Ge2SnF8 in #12, freestanding sheet, thickness 1 layer / rVV10 / formation energy -2.31 eV/atom
Cd5STe4 in R3m / DFT (LDA) (remark: doubtful: it includes the strain energy of another functional's geometry) / formation energy -0.39 eV/atom
cubic zirconium vanadate in #205 / r2SCAN+D3(BJ)-ATM (remark: doubtful: it includes the strain energy of another functional's geometry) / formation energy -2.88 eV/atom
Sn2PbCaS4 in #74 / DFT (r2SCAN) / formation energy -0.95 eV/atom
Li2RbF3 in #71 / r2SCAN+SOC / formation energy -3.06 eV/atom
V2ZnMgO6 in #38 / DFT (PBEsol) / formation energy -2.32 eV/atom
Al3AuLa3Si2 in #189 / mBEEF (remark: doubtful: it includes the strain energy of another functional's geometry) / formation energy -0.69 eV/atom
GaCsSe2 in #15 / DFT (LDA) (remark: doubtful: it includes the strain energy of another functional's geometry) / formation energy -1.03 eV/atom
SnHf3Se6Te2 in #8, freestanding sheet, thickness 1 layer / r2SCAN+D3(BJ)+SOC (remark: doubtful: it includes the strain energy of another functional's geometry) / formation energy -1.04 eV/atom
SnAg2S2Te in #36 / DFT (PBEsol) / formation energy -0.17 eV/atom
MgSbSe2Br in C2/m / hybrid DFT (HSE06) / formation energy -0.93 eV/atom
Mo2Nb4SiGe3 in #38 / DFT (PBEsol) / formation energy -0.43 eV/atom